When a (10-10)-oriented surface of ordered Cs0.5Rb0.5Cl [P-3m1] (4.0 Å film) is calculated with DFT-PBE, the ionization potential is 5.97 eV.